DFT results

Q: What does PBEsol on HSE06 geometries give for Au on Si's site next to interstitial C in diamond cubic Si (space group Fd-3m) (charge 0, spin 3/2, about Cs symmetry, nucleus: Au with 5 Si at 2.48 to 2.64 Å, part of the defect, 3.57 Å from the atom with the most spin) (remark: transition-metal guests' couplings missed their lab check; a state with opposed spins is lower; the ground state is unsure; not a gapped ground state in this method; the orbital term is left out, and may be large)?
A: The isotropic HFCC of gold-197 is -1.82 MHz and the b(¹⁹⁷Au) (A∥ = A_iso + 2b) is -4.52 MHz.